## cubic gadolinium oxide [Ia-3], point defect Oᵢ×, 40-atom supercell, Gd-rich conditions
DFT (PBE) results
ΔEf: 6.79 eV

## MgCu2ZrC2 [P4/mmm], neutral Mg-on-Zr antisite, 24-atom cell, from the pure elements
RPBE results
remark: doubtful: it includes the strain energy of another functional's geometry
ΔEf: 2.16 eV

## GeSi3C3Sn [P3m1], neutral Si-on-C antisite (site 3 of 3), 32-atom cell, from the pure elements
DFT (PBE) results
remark: doubtful: it includes the strain energy of another functional's geometry
ΔEf: 1.86 eV

## monoclinic HfTi₂TaSi₈ [Pm], point defect V_Si× (site 2 of 8), 24-atom supercell, referenced to the pure elements
DFT (PBEsol) results
ΔEf: 0.59 eV